Simulation summary

- Pd (Fm-3m), He trapped at a vacancy, He next to 12 Pd: r2SCAN (remark: run without spin, though r2SCAN would give the crystal moments) Bader charge on He -0.07 e, He Bader volume 5.8 Å³
- Al (Fm-3m), $\mathrm{He_{i}}$ migration, at the highest-energy saddle point for 3D diffusion, He coordinated by 4 Al: r2SCAN Bader charge on He -0.22 e, He Bader volume 5.3 Å³
- AuAl$_{2}$ intermetallic (Fm-3m), helium interstitial defect, He at its preferred site, with 8 Al and 6 Au in its coordination shell: r2SCAN Bader charge on He -0.11 e, He Bader volume 5.6 Å³
- Ir (Fm-3m), (111) cleavage with He occupying interstitial sites on the fracture plane, Γ_He = 3.91 nm⁻² (1 per 4 primitive 2D cells), cell charge q = 0, cut between atomic planes spaced by 2.22 Å, post-cleavage state with He on the geometry-optimized surface: r2SCAN Bader charge on He 0.00 e, minimum He-Ir distance 3.861 Å
- ZrN (zirconium nitride) (Fm-3m), helium interstitial defect, He at its preferred site, with 4 N and 4 Zr in its coordination shell: r2SCAN Bader charge on He -0.11 e, He Bader volume 3.4 Å³